With transition-state theory on r2SCAN+rVV10, we obtain for the reaction [C2H3O2]* + HfCl4 → Cl* + [C2H3O2]HfCl3* at a full inhibitor layer of acetic acid (bound by AcOH + OH* → C2H3O2* + H2O; 5.7 per nm²), less one molecule per cell, on Co native oxide surface model: wurtzite CoO(0001), 5.7 OH/nm², all bridging (A = 1.40 nm², P = 10 Pa) (remark: not checked against measurements; from a constrained structure, not a true saddle; the constraint may raise the top; with estimated vibrations) a log10(ν / s⁻¹) of the reaction out of the adsorbed state at 250 °C of 13.1 and a log10 of the surface reaction rate constant relative to the adsorbed state, k in s⁻¹, T = 250 °C of -2.0.
Calculations on ZrCl<sub>4</sub>-adsorbed hydroxylated wurtzite ZnO(0001) slab with 5.6 bridging OH/nm² (molecular adsorption, coverage 0.92 nm⁻²) with r2SCAN+rVV10 (remark: not checked against measurements; the slab has an unscreened polarization field; a bond of the surface opens) yield an E<sub>ad</sub> (negative values indicate attraction to the surface) of -3.92 eV.
Calculations on a Si atom (in C3H9Si; bonded to 3 C, and to Ge of the surface) of the adsorbed product of the step SiMe3(NMe2) → SiMe3* + NMe2* on bare Ge(100) slab with p(2×2) dimer buckling (areal coverage of 0.78 per square nanometer) with r2SCAN on r2SCAN+rVV10 geometries (remark: the product may have lower forms) yield a ground-state Bader charge of Si of 2.34 e, a final-state partial charge on Si from Bader analysis, including the charge of the core hole of 1.25 e and an increase in the adsorbate's Bader electron population with the core hole (an overestimate of the charge transfer) of 0.76.
Calculations on orthorhombic CaPdPb (space group Pnma) (DFT-r2SCAN optimised structure, b<sub>0</sub> < a<sub>0</sub> < c<sub>0</sub>) with r2SCAN + spin-orbit coupling + Boltzmann transport with a constant mean free path (remark: not checked against measurements) yield an orbital contribution to the transverse MR ratio (3-axis avg., B·λ = 100 T·nm) of 2.6 %, an orbital contribution to the transverse MR ratio (3-axis avg., B·λ = 1000 T·nm) of 47 %, a longitudinal orbital MR (three-axis average, field × mean free path = 100 T nm) of 0.52 % and a longitudinal orbital MR (three-axis average, field × mean free path = 1000 T nm) of 10 %.